First-principles data

1. TiSnTe (space group P4/nmm, tetragonal), (001)-oriented surface, slab: large: BEEF-vdW, on RPBE's structures ΔE_ads of Cl* (DFT, BEEF-vdW) -0.77 eV
2. Ti7MoN8 (space group Fm-3m), (100) surface: BEEF-vdW, on RPBE's structures ΔE_ads of Cl* (DFT, BEEF-vdW) -1.64 eV
3. Zn2Al (space group I4/mmm, tetragonal), (109)-oriented surface, slab: large: BEEF-vdW, on RPBE's structures (remark: relaxed again to a volume 8% larger than its try's) ΔE_ads of Cl* (DFT, BEEF-vdW) -1.34 eV
4. OsAl6 (space group Cmcm, orthorhombic), (111)-oriented surface, slab: large: BEEF-vdW, on RPBE's structures ΔE_ads of Cl* (DFT, BEEF-vdW) -1.91 eV, E_ads of OH (BEEF-vdW) -1.87 eV, chlorine adsorption energy minus OH adsorption energy calculated with the BEEF-vdW functional -0.03 eV